Computed values

| Formula | Symmetry | Case | Method | Remark | Result | experimental value |
|---|---|---|---|---|---|---|
| Mg3Zn3TeSe5 | P31m | - | PET-OMat-S+D3(BJ) (machine-learned potential) | - | volume 25 Å³ per atom | - |
| (100) AuPS<sub>4</sub> surface | I-4, tetragonal | 13.1 Å film | HSEsol | - | electron affinity 5.3 eV | - |
| RuNiSi<sub>4</sub> | P4/mmm, tetragonal | - | PBE | - | bulk modulus 156 GPa | - |
| Fe<sub>4</sub>Co | - | (100)-oriented film, about 11 Å thick ({211} on the underlying cubic axes), with Mn for the outermost Fe | PBE | - | net moment 2.5 μB per atom | - |
| wurtzite SiGe | P63mc | (10-10) surface, 16.9 Å film, hydrogen-capped | optB88-vdW | - | ionization potential 4.6 eV | - |
| (10-10) Na<sub>3</sub>Cl<sub>2</sub>I surface | P-3m1, trigonal | 11.0 Å film | vdW-DF2 | - | calculated smallest direct gap 2.934 eV | - |
| Ta<sub>2</sub>Se<sub>8</sub>I | I422, tetragonal | Cl substitutional on I (Cl<sub>I</sub>), 1 in 4 | LDA | doubtful: it includes the strain energy of another functional's geometry | substitution energy -0.1 eV | - |
| Be2Zn4TeS2Se3 | Cm | - | PET-OMat-S (machine-learned potential) | - | volume 21 Å³ per atom | - |
| (010) SnS surface | Pnma, orthorhombic | 6.0 Å film | PBEsol | - | surface energy 0.5 J/m² | - |
| (11-20) Zn<sub>2</sub>SSe surface | P3m1, trigonal | 5.9 Å film | PET-OMAD-S (machine-learned potential) | - | surface energy 0.4 J/m² | - |
| (001) Ti<sub>5</sub>Te<sub>4</sub> surface | I4/m, tetragonal | 3.7 Å film | PBE | - | surface energy 0.9 J/m² | - |
| (110) Co<sub>3</sub>Pd<sub>2</sub> surface | I4/mmm, tetragonal | 5.5 Å film | PBE | - | work function 4.6 eV | - |
| TiB | Pnma, orthorhombic | neutral Ti vacancy (V<sub>Ti</sub>), 32-atom cell | r2SCAN | - | mean outward shift of the defect site's first shell of neighbours 0.027 Å; largest shift of a host atom 0.091 Å | - |
| (11-20) CsCd<sub>4</sub>As<sub>3</sub> surface | R-3m, rhombohedral | 11.2 Å film | r2SCAN | - | electron affinity 3.8 eV | - |
| ZrNCl | R-3m | - | r2SCAN | - | hole mass (harmonic mean over directions) 0.962 m_e | - |
| TaMo<sub>3</sub>S<sub>5</sub>Se<sub>3</sub> | Pm, monoclinic | Cl substitutional on S (Cl<sub>S</sub>) (site 3 of 5), 20% Cl | PBE+D3(BJ) | - | lattice constant a 5.576 Å; lattice constant b 3.220 Å; lattice constant c 12.41 Å; mean distance from the doped site to its 3 nearest neighbours 2.487 Å; change in volume per atom 0.354 % | - |
| (0001) beta-Si<sub>3</sub>N<sub>4</sub> surface | - | 4.4 Å film | PBEsol | - | electron affinity 4.6 eV | Si3N4 (amorphous): electron affinity 2 eV |
| Bi<sub>2</sub>ScSbS<sub>3</sub>Te<sub>3</sub> | Cm, monoclinic | - | optB88-vdW | doubtful | mean electron mass 0.47 electron masses | - |
| InGaAl3As5 | R3m | (11-20) surface, 4.1 Å film | PW91 | - | ionization potential 5.4 eV | - |
| (11-20) alpha-GeTe surface | - | 6.2 Å film | PBEsol | - | mean distance to the nearest neighbour 2.670 Å; distance between the film's outermost nuclei 4.034 Å; shortest distance between two atoms 2.564 Å | - |
| (110) B2 ScAg surface | - | 4.8 Å film | PW91 | doubtful: it includes the strain energy of another functional's geometry | surface energy 1.1 J/m² | - |
| (001) SnTe<sub>2</sub> surface | Pa-3, cubic | 7.5 Å film | LDA | - | electron affinity 4.0 eV | - |
| NaGeSiN<sub>3</sub> | Cm, monoclinic | - | PBE | - | static permittivity 9 | - |
| (11-20) LaTiAl<sub>4</sub> surface | P6/mmm, hexagonal | 4.5 Å film | PBEsol | doubtful | density of states within about 0.2 eV of the Fermi level 0.780 states/eV per atom | - |
| GaAl<sub>2</sub>P<sub>3</sub> | Imm2, orthorhombic | neutral H at an interstitial site (H<sub>i</sub>), 30-atom cell, from the pure elements | RPBE | doubtful: it includes the strain energy of another functional's geometry | defect formation energy 2.0 eV | - |
| HfZrN<sub>2</sub>Cl<sub>2</sub> | C2/m, monoclinic | isolated sheet, 1 layer | PBE+D3(BJ) | - | hole mass (harmonic mean over directions) 5.715 m_e | - |
| Bi<sub>2</sub>Te<sub>2</sub>Se | R-3m, rhombohedral | isolated sheet, 1 layer | PBE+D3 | - | ionization potential 5.4 eV | - |
| TaNbC<sub>2</sub> | P-6m2, hexagonal | - | SevenNet-l3i5 (machine-learned potential) | - | energy of formation -0.2 eV per atom | - |
| Ni<sub>4</sub>GeSi | Pmn2<sub>1</sub>, orthorhombic | - | LDA | doubtful: it includes the strain energy of another functional's geometry | energy of formation -0.5 eV per atom | - |
| Nb<sub>2</sub>WMo<sub>2</sub> | C2/m, monoclinic | - | PBEsol | - | shortest distance between two atoms 2.689 Å | - |
| α-LiAlO<sub>2</sub> | R-3m, rhombohedral | Cd substitutional on Al (Cd<sub>Al</sub>), under +1% of biaxial strain in the (0001) plane ({111} on the underlying cubic axes), 14.3% Cd | PBEsol | - | net spin moment of the cell 1 μB; largest spin moment on one atom 0.130 μB | - |
| In<sub>2</sub>Ga<sub>3</sub>P<sub>2</sub>As<sub>3</sub> | Cm, monoclinic | neutral Ga vacancy (V<sub>Ga</sub>) (next to 2 As and 2 P), 30-atom cell | PBE+D3 | doubtful | net spin moment of the cell 0.000 μB; largest spin moment on one atom 0.000 μB | - |